Calculated properties

Si(100)-(2×1), with one H on each dimer atom, one impact of a neutral 25 eV Xe atom, incident along the normal, on a line that passes 1.92 Å from Si 1.2 Å below the top and 0.14 Å from Si 2.5 Å below the top, slab at 0 K, depths below the host's highest atom, negative above it / r²SCAN molecular dynamics (remark: one trajectory, not a mean) / kinetic energy (KE) of the substrate atoms at a simulation time of 63.9 fs 1.41 eV / kinetic energy (KE) of the substrate atoms at a simulation time of 68.3 fs 2.39 eV / kinetic energy (KE) of the substrate atoms at a simulation time of 162.4 fs 3.89 eV / kinetic energy (KE) of the substrate atoms at a simulation time of 279 fs 6.32 eV / kinetic energy (KE) of the substrate atoms at a simulation time of 404.4 fs 4.48 eV / kinetic energy (KE) of the substrate atoms at a simulation time of 571.6 fs 2.78 eV
hydroxylated monoclinic HfO2(-111), with 2.3 terminal OH and 2.3 bridging OH per nm², after adding 3.1 HF per nm², one impact of a neutral 25 eV Ar atom, vertical incidence, aimed 0.1 Å from the highest Hf, line passing 0.69 Å from an F at z = +0.3 Å and 0.10 Å from an Hf at z = −1.6 Å (z up from the top), slab 0 K, depth below the host's top atom, negative above / r²SCAN molecular dynamics (remark: the total energy wasn't well conserved; one trajectory, not a mean) / kinetic energy (KE) of the substrate atoms at a simulation time of 58.3 fs 14.07 eV / kinetic energy (KE) of the substrate atoms at a simulation time of 96.4 fs 10.62 eV / kinetic energy (KE) of the substrate atoms at a simulation time of 118.4 fs 7.96 eV / kinetic energy (KE) of the substrate atoms at a simulation time of 140.4 fs 8.08 eV / kinetic energy (KE) of the substrate atoms at a simulation time of 181.6 fs 5.94 eV / kinetic energy (KE) of the substrate atoms at a simulation time of 221.9 fs 7.01 eV
GaN(0001), with three Cl for every four top Ga atoms, one impact of a neutral 35 eV Ar atom, incident along the normal, aimed at a point 0.1 Å from the middle of the widest gap between the top atoms, on a line that passes 0.89 Å from Ga 0.1 Å below the top and 0.96 Å from N 0.7 Å below the top, slab at 0 K, depths below the host's highest atom, negative above it / r²SCAN molecular dynamics (remark: one trajectory, not a mean) / kinetic energy (KE) of the substrate atoms at a simulation time of 1 fs 0.00 eV / kinetic energy (KE) of the substrate atoms at a simulation time of 6 fs 0.00 eV / kinetic energy (KE) of the substrate atoms at a simulation time of 11 fs 0.00 eV / kinetic energy (KE) of the substrate atoms at a simulation time of 16.1 fs 0.07 eV / kinetic energy (KE) of the substrate atoms at a simulation time of 21.5 fs 0.50 eV / kinetic energy (KE) of the substrate atoms at a simulation time of 27 fs 1.61 eV
graphite(0001), one impact of a neutral 80 eV Ar atom, incident along the normal, aimed at a point 0.1 Å from the middle of the widest gap between the top atoms, on a line that passes 1.32 Å from C at the top and 1.36 Å from C at the top, slab at 0 K, depths below the host's highest atom, negative above it / r²SCAN molecular dynamics (remark: one trajectory, not a mean) / kinetic energy (KE) of the substrate atoms at a simulation time of 0.7 fs 0.00 eV / kinetic energy (KE) of the substrate atoms at a simulation time of 4 fs 0.00 eV / kinetic energy (KE) of the substrate atoms at a simulation time of 7.3 fs 0.03 eV / kinetic energy (KE) of the substrate atoms at a simulation time of 10.8 fs 0.91 eV / kinetic energy (KE) of the substrate atoms at a simulation time of 13.1 fs 3.74 eV / kinetic energy (KE) of the substrate atoms at a simulation time of 14.9 fs 7.07 eV
β-Si3N4(0001) with 6.0 NH2 and 6.0 NH per nm² and a NH2-for-Cl exchange density of 6.0 nm⁻², one impact of a neutral 50 eV Ar atom, vertical incidence, aimed 0.1 Å from the highest Si, line passing 1.00 Å from an Cl at z = +1.7 Å and 0.10 Å from an Si at z = −0.1 Å (z up from the top), slab 0 K, depth below the host's top atom, negative above / r²SCAN molecular dynamics (remark: one trajectory, not a mean) / kinetic energy (KE) of the substrate atoms at a simulation time of 320.9 fs 6.34 eV
bare Al2O3(0001) in the α phase, one impact of a neutral 50 eV Ar atom, incident along the normal, aimed at a point 0.1 Å from the highest Al atom, on a line that passes 0.10 Å from Al at the top and 1.61 Å from O 0.1 Å below the top, slab at 0 K, depths below the host's highest atom, negative above it / r²SCAN molecular dynamics (remark: one trajectory, not a mean) / kinetic energy (KE) of the substrate atoms at a simulation time of 52.3 fs 21.84 eV / kinetic energy (KE) of the substrate atoms at a simulation time of 75.3 fs 13.61 eV / kinetic energy (KE) of the substrate atoms at a simulation time of 94.5 fs 13.68 eV / kinetic energy (KE) of the substrate atoms at a simulation time of 112.3 fs 10.00 eV / kinetic energy (KE) of the substrate atoms at a simulation time of 129.6 fs 11.49 eV / kinetic energy (KE) of the substrate atoms at a simulation time of 171.8 fs 8.68 eV
bare Mo(110) surface, one impact of a neutral 50 eV Ar atom, 0° off normal, aimed 0.1 Å from the uppermost Mo, initial line of flight 0.10 Å from top Mo and 1.47 Å from Mo at depth 2.1 Å, T_sub = 0 K, depth w.r.t. the uppermost host atom (+ below, − above) / r²SCAN molecular dynamics (remark: one trajectory, not a mean) / kinetic energy (KE) of the substrate atoms at a simulation time of 0.8 fs 0.00 eV / kinetic energy (KE) of the substrate atoms at a simulation time of 5 fs 0.00 eV / kinetic energy (KE) of the substrate atoms at a simulation time of 9.2 fs 0.00 eV / kinetic energy (KE) of the substrate atoms at a simulation time of 13.4 fs 0.00 eV / kinetic energy (KE) of the substrate atoms at a simulation time of 17.8 fs 0.38 eV / kinetic energy (KE) of the substrate atoms at a simulation time of 21.9 fs 12.22 eV
α-quartz SiO2(0001) with 9.7 geminal silanols per nm², after 6.3 exchanges per nm² of OH for F, one impact of a neutral 25 eV Ar atom, incident along the normal, on a line that passes 0.42 Å from F at the top and 1.70 Å from H 0.1 Å below the top, slab at 0 K, depths below the host's highest atom, negative above it / r²SCAN molecular dynamics (remark: the total energy wasn't well conserved; one trajectory, not a mean) / kinetic energy (KE) of the substrate atoms at a simulation time of 71.2 fs 7.61 eV / kinetic energy (KE) of the substrate atoms at a simulation time of 111.7 fs 9.43 eV / kinetic energy (KE) of the substrate atoms at a simulation time of 152.2 fs 8.82 eV / kinetic energy (KE) of the substrate atoms at a simulation time of 233.2 fs 6.91 eV / kinetic energy (KE) of the substrate atoms at a simulation time of 273.7 fs 6.28 eV / kinetic energy (KE) of the substrate atoms at a simulation time of 314.2 fs 5.82 eV